Computed values

| formula | symmetry | system | method | ground-state partial charge on oxygen from Bader analysis [e] | shift in the QTAIM atomic charge of O from its value in the defect-free crystal [e] |
|---|---|---|---|---|---|
| alpha-quartz silica | P3$_2$21 | Sn incorporated on the Si sublattice paired with a Li interstitial defect, charge +1, atom: O with 1 Si at 1.63 Å, 1 Li at 1.96 Å and 1 Sn at 1.96 Å, 2.0 Å from the defect | r2SCAN | -1.47 | 0.15 |